We ran HSE on Na2LiCrBr6 in R3, #146 and found that its largest magnitude of the magnetisation integrated over one Cr-centred atomic sphere is 2.95 μB. We ran HSE on dipotassium hexachlorotungstate in C2/m, #12 and found that its largest magnitude of the magnetisation integrated over one W-centred atomic sphere is 1.21 μB. When KCrF6 in R-3 is calculated with HSE, the largest magnitude of the magnetisation integrated over one Cr-centred atomic sphere is 0.86 μB. When Rb3Na2HgF9 in P-3m1, #164 is calculated with HSE, the largest magnitude of the magnetisation integrated over one Hg-centred atomic sphere is 0.57 μB and the largest magnitude of the magnetisation integrated over one F-centred atomic sphere is 0.23 μB.